Computed values

formula  theory  P-C bond length to the leaving ligand in the reactant [Å]  total Wiberg-Mayer bond order to the leaving ligand  inverse compliance constant of the breaking bond [N/m]  Bader charge of the leaving ligand in the reactant [e]  non-ZPE-corrected dissociation energy to fragments in their unrelaxed geometries [kJ/mol]
gas-phase reaction PMe2(iPr) → PMe2 + iPr  PBE0-D3(BJ)  1.859  0.94  265  -0.47  324